DFT results

compound  space group  case  functional  calculated band gap [eV]  experiment
trigonal Ga6N3PAs2  P31m  -  AM05  0.00  -
half-Heusler LuNiBi  -  -  hybrid DFT (HSE06)  0.22  -
cubic Mg2GeO4  Fd-3m  -  GW (G0W0 from HSE06)  6.69  Mg2GeO4 (spinel, Fd-3m): optical gap = 5.1 eV (film, spectroscopic ellipsometry)
tetragonal YScIn2N4  P4mm  ε_biax = -2% in the (001) plane  DFT (r2SCAN)  1.01  -
rhombohedral CsAg2RhF6  R-3  ε_[11-20] = +1.6%, uniaxial  DFT (PBEsol)  1.49  -
hexagonal Hf3IrAl3Si2  P-62m  -  HISS  0.00  -
Cs2SeI4  I4/mmm  +1.2% biaxial strain in the (001) plane  DFT (r2SCAN)  1.80  -
monoclinic Sr2SnPbBr8  C2/m  -  hybrid DFT (HSE06)  3.47  -
tetragonal ordered Al0.5In0.5N  P-4m2  ε_[100] = +1%, uniaxial  WC  1.05  Al0.5In0.5N (alloy, wurtzite, P63mc): optical gap = 2.56 eV (film, sputtered on sapphire, degenerate n-type 10^20-10^21 cm-3, Burstein-Moss shifted)
tetragonal Li3CuCl4  I-42m  -  AM05  2.91  -
monoclinic InGeS3  C2/m  under biaxial strain of -3% in the (001) plane, other dimensions fixed  mBJ  1.60  -
tetragonal LaCoP  I41md  in the unit cell of LaRhP  r2SCAN+rVV10  0.00  -
Sr3MgO  Pm-3m  -  MN15-L  0.00  -
trigonal Ba2SeH2  P-3m1  -  DFT (LDA)  1.61  -
monoclinic ordered Sn0.5Ge0.5Te  Cm  -  TPSSh  0.57  -
HfMoVN3  Imm2  -  hybrid DFT (HSE06)  0.00  -